## LaAcCr2O8 [I-4m2]
r2SCAN+U results
actinium 6d occupation number per atom: 1.0
occupied Ac 6d band center relative to the valence band maximum: -4.54 eV
actinium 5f occupation number per atom: 0.4
occupied Ac 5f band center relative to the valence band maximum: -3.81 eV
oxygen 2p occupation number per atom: 4.7
occupied O 2p band center relative to the valence band maximum: -3.98 eV

## CaMnO3 [Imma]
r2SCAN+U results
effective mass of holes in the a direction: 1.1 m0
c-axis hole effective mass: 1.3 m0

## Ca2Ir2Sb [C2/c]
r²SCAN results
theoretical E_gap with SO coupling: 0.00 eV

## CaHf4N5 [R-3m]
r²SCAN results
imaginary part of the interband dielectric function at 0.5 eV: 42
imaginary part of the interband dielectric function at 0.75 eV: 27
imaginary part of the interband dielectric function at 1 eV: 28
imaginary part of the interband dielectric function at 1.25 eV: 25
imaginary part of the interband dielectric function at 1.5 eV: 11
imaginary part of the interband dielectric function at 2 eV: 1.2